{"formula": "Sn7PdSr16O32", "sg": "P2/m", "case": "temperature: 300", "xc": "PET-OMAD, anharmonic (SCPH), on a structure that the potential relaxed and DFT didn't", "lowest static frequency in the superlattice at 300 K by SCPH in a learned potential [cm⁻¹]": 9, "static frequency of the softest mode that doubles the cell at 300 K by SCPH in a learned potential [cm⁻¹]": 45, "anharmonicity σ, with zero-point motion, at 300 K by SCPH in a learned potential": 0.23, "vibrational free energy at 300 K by SCPH in a learned potential [meV per atom]": 13.3, "anharmonicity σ, without zero-point motion, at 300 K by SCPH in a learned potential": 0.23}